Computed values

tetragonal Pt7ZnSi2 (I4/mmm), Ni substitutional on Pt (11-fold site), sublattice concentration 1/21
functional: r²SCAN
density of electronic states g(E) within roughly 0.4 eV on either side of the Fermi level: 0.408 states/eV per atom

tetragonal TiCrCo2 (P4/mmm), neutral Ti-on-Co antisite defect, 32-atom host supercell
functional: r2SCAN+rVV10
remark: doubtful
density of electronic states g(E) within roughly 0.4 eV on either side of the Fermi level: 0.498 states/eV per atom
spin polarization around the Fermi energy: 40.91 %
M_tot per cell: 31.6 Bohr magnetons
largest on-site spin moment: 2.479 Bohr magnetons

orthorhombic Mg5In (Cmmm)
functional: LDA
density of electronic states g(E) within roughly 0.4 eV on either side of the Fermi level: 0.413 states/eV per atom

trigonal Co5Cu2 (P3m1)
functional: LDA
density of electronic states g(E) within roughly 0.4 eV on either side of the Fermi level: 0.990 states/eV per atom
spin polarization around the Fermi energy: -36.81 %
largest on-site spin moment: 1.534 Bohr magnetons

trigonal SrCa3Cu4 (P3m1), Ag substitutional on Cu (site 2 of 4), sublattice concentration 1/16
functional: r2SCAN+rVV10
density of electronic states g(E) within roughly 0.4 eV on either side of the Fermi level: 0.583 states/eV per atom

triclinic Hf5ZrTi2N4 (P1), neutral Hf-on-Ti antisite defect, 36-atom host supercell
functional: vdW-DF3-opt1
density of electronic states g(E) within roughly 0.4 eV on either side of the Fermi level: 0.473 states/eV per atom

tetragonal BaSr15 (P4/mmm), neutral Ba self-interstitial, 32-atom host supercell
functional: PBEsol
density of electronic states g(E) within roughly 0.4 eV on either side of the Fermi level: 1.337 states/eV per atom

Sc4PSe2S (P2/m), Cl substituting for S, 1 in 4
functional: PBEsol
density of electronic states g(E) within roughly 0.4 eV on either side of the Fermi level: 0.466 states/eV per atom